Simulation summary

Compound, Space group, System, Method, Remark, Calculated band-gap energy [eV], measured
Zn4CuGaAs, P4/mmm, -, LDA, -, 0.00, -
BiSeBr, P63mc, +2.25% biaxial strain in the (0001) plane, vdW-DF3-opt1, -, 1.14, unstrained BiSeBr (Pnma): optical gap = 1.54 eV (light polarised E perpendicular to c)
HfCo2ZnGe2, P-3m1, -, r2SCAN, -, 0.00, -
ZnAgCd2, P4mm, on the lattice of Au2AgZn, r2SCAN+SOC, -, 0.00, -
AuPt4, R-3m, -, OFR2, -, 0.00, -
TaFeBa2O6, Fm-3m, -, LAK, not the ground state, 1.49, -
Cu2CaSiSe4, I-42m, on the lattice of CaCu2SiS4, HSE06, -, 2.30, -
Ga2Se2Te, R-3m, +0.5% biaxial strain in the (0001) plane, r2SCAN+rVV10, -, 0.00, -